Simulation summary

When interstitial O near the interface of SiO2 on Si(110) (0.9 Å into the amorphous SiO2 from interface 2, bonded to 2 Si at charge 0) is calculated with HISS (remark: one site in one model; shallow levels aren't counted; the defect moves or rebonds away from this site), the stable charge state throughout the Si band gap is 0.00 e. When dangling bond on a Si atom bonded to three Si, with added SH, near the interface of HfSiO4 on Si(001) (0.6 Å deep in Si, interface 2, bottom Si(001)/HfSiO4 interface) is calculated with HSE (remark: one site in one model; shallow levels aren't counted; a lower structure may be missing; its depth differs with its charge), the stable charge state throughout the Si band gap is 0.00 e. We ran HISS on H_i in the interfacial region of Si3N4 on Si(111) (2.4 Å into Si from interface 1, 1 Si bonds at q = +1, 1 Si bonds at q = -1) (remark: one site in one model; shallow levels aren't counted) and found that its stable charge state throughout the Si band gap is 1 e.